Computed values

Calculations on B4Ba3Be4O21Si4 (Pmn21) with DFT-r2SCAN yield a formation energy from the elements of -3.02 eV/atom.